Calculated properties

TiCl₄ on an unpassivated Si₀.₅Ge₀.₅(100) film surface, buckled dimers, primitive (2×2) reconstruction, coverage 0.82 per nm², reacted: split into TiCl3 (on Ge and Si) and Cl (on Si), 1 Ti-Cl bond opened
functional: ωB97M-V//r2SCAN+rVV10
remark: the same calculation in r2SCAN+rVV10 missed its lab check; one random arrangement of the alloy; other products may be lower
energy of reactive adsorption from the gas phase, negative for exothermic adsorption: -2.22 eV

dissociative attachment process e + AlOI → I⁻ + AlO in the gas phase
functional: r2SCAN-D4//ωB97X-D3(BJ)
remark: not checked against measurements
Eth (thermochemical, 0 K): -0.06 eV

reaction Ru(dmbd)(CO)2* → Ru(CO)2* + dmbd* on Ru(10-15), dmbd: 2,3-dimethylbutadiene
functional: r2SCAN+rVV10//rev-vdW-DF2
remark: this method puts whole depositions too far uphill; a bond is so stretched that an adsorbate may be little more than its pieces
reaction energy with each species adsorbed separately: -0.08 eV

tungsten silicide (space group I4/mmm), mode I cleavage on (103), C11b structure, cut between atomic planes 2.00 Å apart, with W and Si outermost on both sides
functional: r²SCAN
remark: not checked against measurements
work of cleavage into two relaxed (1×1) surfaces: 5.16 J/m2
rigid decohesion energy (sum over both surfaces, no relaxation): 5.49 J/m2
ideal cleavage strength (rigid separation): 47.4 GPa
opening displacement at peak traction: 0.52 Å
ideal work of separation per severed bond (no relaxation): 0.76 eV

In segregated at the Σ5 (210)[001] symmetric tilt grain boundary in bcc Mo, one solute atom per 0.89 nm²
functional: RPBE
remark: only its sign in r2SCAN was checked against measurements
free-surface minus interface segregation energy per solute atom (Rice-Wang, negative = embrittling), with the most stable site on either fracture surface: -1.77 eV

4H-carborundum, S_Si, on the quasi-cubic site of Si, net spin 1 μB at charge +1 and 0 μB at charge 0
functional: DD-r2SCAN
remark: the same atoms are lower as another defect; such values missed their lab check
photon energy of vertical emission on electron capture at charge +1, if radiative: 0.67 eV
vertical excitation energy from the defect level to the CBM, initial charge state 0: 1.55 eV
vertical emission energy for radiative hole capture at charge state 0: 1.95 eV
vertical photoionisation energy for hole release from charge state +1: 2.84 eV

Ti(CH3CH(CH3)O) adsorbed on Si-terminated C54-TiSi2(111)
functional: r2SCAN+rVV10//rev-vdW-DF2
remark: the same calculation in rev-vdW-DF2 missed its lab check
formation energy (reference phases: Ti(s), CH₄(g), H₂O(g), H₂(g)): -0.06 eV

gaseous Zr(MeCp)Et3
functional: PBE0-D3(BJ)
molecular dipole moment: 0.24 D
E(HOMO): -6.37 eV
calculated HOMO–LUMO gap: 5.73 eV
E_ZPE: 792.8 kJ mol⁻¹
molar entropy under standard conditions of pressure, 298 K: 573 J/(mol K)
harmonic wavenumber of the most intense infrared absorption: 3013 cm⁻¹

amorphous HfO2 with 6.7 OH per nm², reaction CH3O3S* + H2O → MeSO3H + OH* at a full inhibitor layer of methanesulfonic acid (bound by MeSO3H + OH* → CH3SO3* + H2O; 4.2 per nm²), 1.19 nm² cell, gas at 10 Pa
functional: transition-state theory on optB88-vdW//r2SCAN+rVV10
remark: r2SCAN+rVV10 missed its lab check on layers' densities and losses; a higher saddle may lie on the way; an upper limit; one patch of a glass that a learned potential made
Arrhenius activation energy referenced to the adsorbed state at 250 °C: 2.41 eV
log10 of the forward rate constant from the adsorbed state (s⁻¹) at 250 °C: -10.0
decadic logarithm of the reaction probability per incident molecule at 250 °C: -19.0

CuAu-I ordered In₀.₅Ga₀.₅As (space group P-4m2), Sn_In, In and Ga in alternate (001) planes (the real alloy is mostly random), charge +1, atom: As with 2 Ga at 2.52 Å, 1 Sn at 2.62 Å and 1 In at 2.65 Å, 2.6 Å from the defect
functional: HSE06 ΔSCF on r2SCAN geometries
remark: such values missed their lab check; one k-point can split like atoms by about 0.3 eV
As 3d binding energy shift with respect to the pristine bulk: 0.52 eV

an O vacancy near the interface of HfO2/SiO2 on Si0.75Ge0.25(001) strained to Si, 2.6 Å into the amorphous SiO2 from interface 1, the upper (001) face of Si0.75Ge0.25 against SiO2, total charge 0, reaction: among the atoms of Si-Si + H2, a step that breaks H-H and forms Hf-O, Si-H and Si-H
functional: RPBE
remark: one path at one site in one model; a more direct path may be much lower; not checked against measurements
energy of the transition state relative to the final state: 3.62 eV

hydroxylated m-ZrO₂(-111) slab with 4.5 bridge-bonded OH per nm² of surface, O atom (in C3H5O2; bonded to C; accepting 2 H bonds from O) of reacted EtCOOH (split into C3H5O2 (on Zr) and H (on O)), coverage 0.75 per nm²
functional: PBEsol ΔSCF on r2SCAN+rVV10 geometries
remark: its lab check passed, but had no case like this; other products may be lower
O 1s core ionization energy (relative to the vacuum level of the surface with no adsorbate, calibrated using one experimental peak): 536.39 eV
XPS chemical shift of O 1s from the substrate component: 1.56 eV

gaseous Ir(CH3C(O)CHC(CH2)O)(CO)2
functional: ωB97M-V//ωB97X-D3(BJ)
2S+1 (ground state): 2

amorphous phase of InGaZnO₄ (270 K/ps quench), H atom (neighbours Zn at 1.65 Å (which has 4 O), In at 1.88 Å (5 O); nearest O at 2.69 and 2.76 Å) at interstitial H (charge -1; as H on metal; nearest metals Zn at 1.6 Å, In at 1.9 Å, Zn at 2.9 Å, In at 3.1 Å and Ga at 3.2 Å)
functional: r²SCAN
remark: such values missed their lab check, which had only other elements; a learned potential made the glass; usually not the lowest form at this charge
nuclear quadrupole coupling constant C_Q of ²H: 0.083 MHz
EFG asymmetry parameter η: 0.04

2H-tungsten(IV) sulfide (space group P6₃/mmc), Br_S
functional: r2SCAN+rVV10 with HSE06 band edges
remark: this method missed its lab check
(+/0) donor level above the valence band: 1.15 eV
(+/0) donor level below the conduction band: 0.43 eV

Al₂Sc (space group Fd-3m), Cl_Sc
functional: PBEsol + defect scattering theory
remark: not checked against measurements
residual resistivity per atomic percent in the dilute limit: 29.6 μΩ cm per at.%

reaction Ir(Cp)* → Ir* + (Cp)* on Al/Ir-terminated IrAl(110)
functional: harmonic transition-state theory on optB88-vdW//rev-vdW-DF2
remark: the same calculation in rev-vdW-DF2 missed its lab check on barriers; DFT didn't follow the whole path
log10 kf(200 °C) in s⁻¹: -3.2
log10 kf(300 °C) in s⁻¹: -0.5
log10 kf(400 °C) in s⁻¹: 1.3
log10 kb (s⁻¹ per site, unit coverages) at 300 °C: 9.3

wurtzite GaN (space group P63mc), Sr on Ga's site, net spin 1 μB at charge 0 and 0 μB at charge -1
functional: HSE
remark: such values missed their lab check
0 K emission peak width (FWHM) for capture of a CBM electron by the 0 charge state: 0.39 eV

B2 ScZn (space group Pm-3m), r2SCAN structure
functional: r2SCAN + Boltzmann transport with a constant mean free path
remark: not checked against measurements
[ρ(B) − ρ(0)]/ρ(0) (orbital, B ⊥ J, mean of three axes, Bλ = 100 T nm): 0.94 %
[ρ(B) − ρ(0)]/ρ(0) (orbital, B ⊥ J, mean of three axes, Bλ = 1000 T nm): 20 %
longitudinal orbital MR (three-axis average, field × mean free path = 100 T nm): 0.22 %
longitudinal orbital MR (three-axis average, field × mean free path = 1000 T nm): 4.3 %

amorphous SiO₂ surface with OH at an areal density of 4.1 nm⁻², C atom (in C2H6HfO2; bonded to 3 H and O; 3.2 Å above the adsorbate-free surface's top heavy atom) of the adsorbed product of the step O-H* + O-Hf(OMe)3* → (O)2Hf(OMe)2* + MeOH (earlier: Hf(OMe)4 monomer binds at O-H and loses OMe as MeOH), coverage 0.69 per nm²
functional: PBEsol ΔSCF on r2SCAN+rVV10 geometries
remark: its lab check passed, but had no case like this; one small patch, and a learned potential made the glass; the surface is metastable, as it has a lower form; the product may have lower forms
C 1s core ionization energy (relative to the vacuum level of the surface with no adsorbate, calibrated using one experimental peak): 292.26 eV

a 5-layer stack of WSe2 in AbA BaB AcA CaC AcA stacking, sites lettered from the bottom, anions in capitals
functional: r2SCAN+rVV10
remark: not checked against measurements
calculated band-gap energy: 1.22 eV

gaseous GeH2Me2, name: dimethylgermane
functional: PBE0-D3(BJ)//ωB97X-D3(BJ)
remark: not checked against measurements
first vertical ionization energy: 10.54 eV
AIE: 9.52 eV

H₂S(ads) on clean Ti(0001), coverage 0.84 per nm², intact
functional: RPBE
remark: the same calculation in r2SCAN+rVV10 missed its lab check; the slab's magnetism is unchecked; at best metastable, as a reacted form is lower in r2SCAN+rVV10
binding energy to the surface (negative if bound): -0.57 eV

bare Ru(0001) versus amorphous HfO2 with 6.7 OH per nm², initial uptake of bis(ethylcyclopentadienyl)ruthenium after the inhibitor acetylacetone (enol) (100 Pa; a layer with a one-molecule gap in each cell wherever it stays), precursor at 10 Pa
functional: transition-state theory on rev-vdW-DF2//r2SCAN+rVV10 (no better than guessing on published processes)
remark: this method missed its lab check on sticking probabilities; first steps on ideal surfaces, not a film's selectivity; one patch of a glass that a learned potential made; this approach missed its lab check on selectivity; uptake on HfO2 is rough; uptake on Ru(0001) may be too high
orders of magnitude by which uptake on Ru(0001) is faster than on HfO₂ at 150 °C: 34.7
orders of magnitude by which uptake on Ru(0001) is faster than on HfO₂ at 250 °C: 28.1

elemental silicon-I, Fe_Si, net spin 4 μB at charge 0 and 5 μB at charge -1
functional: HISS
remark: the spin is unsure; from an extrapolated curve; such barriers missed their lab check, and real ones can be far lower
height of the crossing point above the initial-state minimum in the configuration coordinate diagram, hole capture at q = -1: 0.61 eV

the reaction SiH3OH* → SiH3* + OH* on Ru/Si-terminated CsCl-type RuSi(110)
functional: optB88-vdW//rev-vdW-DF2
remark: not checked against measurements
reaction energy with each species adsorbed separately: 0.46 eV

Si dangling bond back-bonded to two N and one O near the Si₄O₅N₂/Si(001) interface, 1.9 Å into the amorphous Si4O5N2 from interface 1, total charge +1, reaction: Si-H + H on an anion → bare Si + H2
functional: r²SCAN
remark: one path at one site in one model; the bonds that change differ from those named; the reactants have a lower arrangement; not checked against measurements
IS energy vs. isolated DB⁰ + H₂(g) + h⁺ at the Si VBM: -0.66 eV

Ga substituting for one Ru atom at a depth of 4.2 Å in Al/Ru-terminated RuAl(110)
functional: rev-vdW-DF2
remark: this method missed its lab check on pure metals
ΔE for host + GaH₃(g) → host with Ga in place of one Ru + 3/2 H₂(g) + Ru(s): -0.91 eV

Pca2_1 Hf₀.₅Zr₀.₅O₂:Al with 6.25% Al on the cation sublattice and 1.56% compensating plus 1.56% uncompensated V_O on the O sublattice, stress-free, one quasi-random Hf15Zr15Al2O62 cell, lowest unconstrained path found for polarization reversal in 32 formula units
functional: HSE06 on r2SCAN+rVV10 geometries
remark: the saddle is unconfirmed
calculated band-gap energy (at the transition state): 2.42 eV

reaction TiCpCl2* + Al(CH3)2Cl2* → Ti(CH3)CpCl2* + Al(CH3)Cl2* on Al-terminated Al3Ti(110)
functional: optB88-vdW//rev-vdW-DF2
remark: this method puts whole depositions too far uphill
reaction energy with each species adsorbed separately: 0.44 eV

the reaction IrCl3* + SiCl3* → IrCl2* + SiCl4* on Si-terminated IrSi(011) (axes b < a < c)
functional: rev-vdW-DF2
remark: the barrier may be far too high, as the path may not begin at the reactant's lowest pose; the path may not begin at the reactant's pose; further bonds break past the saddle
dTS(Ir-Cl), breaking bond: 2.61 Å
chlorine-silicon distance in the activated complex (bond being formed): 2.52 Å
rigid-slab imaginary frequency at the first-order saddle point, given as a positive number: 85 cm⁻¹
total net Bader charge of the adsorbed species in the TS geometry: -2.00 e
E_ZPE(TS) − E_ZPE(IS): -0.01 eV

gas-phase dissociation GaH2(OiPr) → GaH2 + OiPr
functional: ωB97M-V//ωB97X-D3(BJ)
remark: not checked against measurements
bond dissociation energy at 0 K: 4.03 eV